DFT-HSE06 predicts that Mn4Pt2CuAg in C222 (+3% biaxial strain in the (001) plane, other dimensions held) has a calculated energy gap of 0.0 eV.